Simulation summary

formula	space group	system	functional	remark	defect formation enthalpy ΔHf [eV]
SnGeSiN4	P21/m	neutral N-on-Ge antisite, 28-atom cell, from the pure elements	SevenNet-l3i5 (machine-learned potential)	-	6.69
ordered In0.5Ga0.5S0.75Se0.25	P3m1	neutral selenium-on-gallium antisite (Se_{Ga}) (site 2 of 2), 32-site supercell, all Δμ = 0 relative to the elemental phases	SevenNet-0+D3(BJ) (machine-learned potential)	-	2.00
L12 AuAg3	-	neutral interstitial boron atom (B_{i}), Au-rich limit, 32-atom supercell	PET-OMAD-S (machine-learned potential)	-	1.90
InLiCs2Br6	Fm-3m	neutral cesium vacancy (V_{Cs}), 30-site supercell, all Δμ = 0 relative to the elemental phases	SevenNet-0 (machine-learned potential)	-	3.67
YSc6InN8	Cmmm	neutral Sc vacancy (site 2 of 2), 32-atom cell, from the pure elements	DFT-r2SCAN	doubtful: it includes the strain energy of another functional's geometry	10.13
β-NaS	P63/mmc	neutral S interstitial, under +1% of biaxial strain in the (0001) plane, 32-atom cell, Na-rich	r2SCAN+D3(BJ)	doubtful: it includes the strain energy of another functional's geometry	2.75
ordered Cd0.6Hg0.2Zn0.2Se	Cm	neutral selenium vacancy (V_{Se}) (site 6 of 6), 40-site supercell, all Δμ = 0 relative to the elemental phases	DFT-r2SCAN	-	1.87
3C-SiC	F-43m	neutral C-on-Si antisite, 54-atom cell, C-rich	PET-OMAD-S (machine-learned potential)	-	3.05